Computed values

PBEsol run on TaTeSe in P-3m1 finished: shear modulus = 21 GPa, Young's modulus = 51 GPa
r2SCAN+rVV10 run on As1 F1 Se1 in No. 31 finished: shear modulus = 9 GPa, Young's modulus = 23 GPa
r2SCAN+rVV10 run on C4 Gd1 N8 Rb1 Si1 in No. 82 finished: shear modulus = 16 GPa, Young's modulus = 41 GPa
r²SCAN run on Cd7 Pt3 in No. 44 finished: shear modulus = 29 GPa, Young's modulus = 79 GPa
r²SCAN run on As1 Ge1 Ti1 in No. 129 finished: shear modulus = 84 GPa, Young's modulus = 205 GPa
r²SCAN run on Eu2Co17 in R-3m finished: shear modulus = 62 GPa, Young's modulus = 162 GPa
r²SCAN run on Ti11Ge4N18 in C2/m finished: shear modulus = 85 GPa, Young's modulus = 204 GPa
r²SCAN run on C2 Nb5 in No. 15 finished: shear modulus = 76 GPa, Young's modulus = 206 GPa
r2SCAN+rVV10 run on Cd2 In2 Te5 in No. 5 finished: shear modulus = 14 GPa, Young's modulus = 37 GPa
r²SCAN run on GaTaTe in P4/nmm finished: shear modulus = 36 GPa, Young's modulus = 86 GPa
r2SCAN+rVV10 run on Cs3 Se4 V1 in No. 62 finished: shear modulus = 6 GPa, Young's modulus = 17 GPa
r2SCAN+rVV10 run on Ra3 Se1 Si3 Sn1 in No. 12 finished: shear modulus = 21 GPa, Young's modulus = 52 GPa